Calculations on ordered Cd$_{0.75}$Zn$_{0.25}$Se (space group Amm2) with HSE06 yield a computed bandgap of 1.56 eV.
Calculations on B27 TiSi with SevenNet-l3i5 (machine-learned potential) yield a mean atomic volume of 14.9 Å³/atom.
Calculations on Ga$_3$CuP$_2$S$_2$ (space group P$\bar{4}$m2) with MACE-MPA-0 (machine-learned potential) yield a mean atomic volume of 20.1 Å³/atom.
Calculations on the strontium lead tin oxide SrPbSn$_2$O$_6$ (space group Imm2) with PBEsol yield an a-axis lattice constant of 5.732 Å, a lattice parameter b of 8.050 Å, a c lattice constant of 5.795 Å, a calculated density of 7.804 g/cm^3 and a mean nearest-neighbour (NN) spacing of 2.153 Å.